rVV10 predicts that HfZrPtS₆ [Cm, monoclinic] has an atomic volume of 22 Å3/atom.
PBEsol predicts that Cr3Co13 [Amm2] (remark: doubtful) has an atomic volume of 10 Å3/atom.